compound; space group; method; compression modulus [GPa]
tetragonal TiSi3C4; #115; PBEsol; 204